Calculated properties

r²SCAN gives the lithium aluminum selenide LiAlSe2 (space group I-42d) (-2.4% [100] uniaxial strain) a hole mass (harmonic mean over directions) of 0.632 m_e, an energy relative to the unstrained cell of 1.277 meV/atom and a uniaxial stress, positive in tension of -0.780 GPa.
EAM (force field) predicts that CoPt3 (space group Cmmm) (remark: without LO-TO splitting) has a top optical phonon of 214 cm⁻¹.